DFT results

| Formula | Space group | System | Method | Remark | Result |
|---|---|---|---|---|---|
| TiBiRu2O6 | R3 | - | GGA-PBE | - | volume per atom 12.1 Å3/atom |
| InGaAl4As6 | C222 | +2.4% biaxial strain in the (001) plane, other dimensions held | DFT-LDA | - | hole effective mass (harmonic mean over directions) 0.124 m_e |
| Li2TaAsO6 | R3 | +1.2% biaxial strain in the (0001) plane | HSE06@PBE | - | theoretical minimum direct energy gap 4.725 eV |
| ordered W₀.₇₅Mo₀.₂₅S₂ | P6̄m2, no. 187 | - | r2SCAN+D3(BJ)-ATM+SOC | - | conduction-band effective mass 0.65 m_e |
| YTiO₃ | P6₃/mmc, no. 194 | - | GGA-PBE | - | a-axis lattice constant 3.510 Å; lattice constant c 12.12 Å; ρ 4.746 g cm⁻³; average nearest-neighbor distance 2.057 Å |
| ScBiFe₂O₆ | R3, no. 146 | (0001) in-plane biaxial strain of -4.5%, no out-of-plane cell relaxation | DFT-LDA | - | average nearest-neighbor distance 1.913 Å; shortest Bi–neighbor distance in the first coordination shell 2.224 Å; first-shell Bi bond distance (max.) 2.404 Å |
| AuSbF₄ | Cmmm, no. 65 | - | PET-MAD-S 1.6+D3(BJ) (machine-learned potential) | - | wavenumber of the lowest-lying optical phonon at the Brillouin zone centre (negative if imaginary) -245.2 cm⁻¹ |
| Ca3TiCAs2 | P-6m2 | - | GGA-PBE | not the ground state | density of states N(E) averaged over approximately EF ± 0.2 eV 0.565 states/eV per atom; spin polarization around the Fermi energy 11.20 %; maximum spin magnetic moment on a single atom 0.571 Bohr magnetons |